YCoRu(011) slab (space group Imma)
functional: r2SCAN
work function φ: 2.70 eV

Lu2Fe3Ru(10-12) slab (space group P63/mmc)
functional: r2SCAN
work function φ: 3.19 eV

CrN(11-22) slab (space group P-6m2)
functional: r2SCAN
work function φ: 3.73 eV

FePd6Au (space group I41/amd), (103) surface
functional: r2SCAN
work function φ: 4.85 eV

CoNi4Cu(031) slab (space group Pmmm)
functional: r2SCAN
work function φ: 4.95 eV

FeTe2(60-1) slab (space group C2/m)
functional: r2SCAN+rVV10
work function φ: 4.89 eV

ε-Fe2N(21-31) slab (space group P-31m)
functional: r2SCAN
work function φ: 4.06 eV

V2SiO4(120) slab (space group Imma)
functional: r2SCAN
work function φ: 3.69 eV

PtBe(210) slab (space group P213)
functional: r2SCAN
work function φ: 4.79 eV

Ti2Mn3Al(11-20) slab (space group P63/mmc)
functional: r2SCAN
work function φ: 3.85 eV

FeH (space group Fm-3m), (311) surface
functional: r2SCAN
work function φ: 4.17 eV

Mn3Ga2(105) slab (space group I4/mmm)
functional: r2SCAN
work function φ: 4.47 eV

HfPd6Ga(100) slab (space group P4/mmm)
functional: r2SCAN
work function φ: 4.54 eV

CrSi2(103) slab (space group I4/mmm), spin-paired calculation
functional: r2SCAN
work function φ: 4.60 eV
measured: CrSi2 (C40, P6222): work function = 3.9 eV

YAlB4(0001) slab (space group P6/mmm)
functional: r2SCAN
work function φ: 3.39 eV

Mn3Fe(01-18) slab (space group R-3m)
functional: r2SCAN
work function φ: 4.17 eV

Y3Zr2N4(0001) slab (space group P-3m1)
functional: r2SCAN+rVV10
work function φ: 3.62 eV

Cu2MnAl Heusler alloy(331) slab
functional: r2SCAN
work function φ: 4.28 eV

HfCo3(11-26) slab (space group R-3m)
functional: r2SCAN
work function φ: 4.29 eV

YSbSe (space group P4/nmm), (110) surface
functional: r2SCAN+D4
work function φ: 4.23 eV

W2AlB2(010) slab (space group Cmmm)
functional: PBEsol
work function φ: 4.13 eV

NbCr2C2(0001) slab (space group R-3m)
functional: r2SCAN
work function φ: 4.09 eV

YZr2NbFe8 (space group P-4m2), (110) surface
functional: r2SCAN+rVV10
work function φ: 3.62 eV

SmGdCrNiSi4(101) slab (space group Pmmn)
functional: r2SCAN
work function φ: 3.12 eV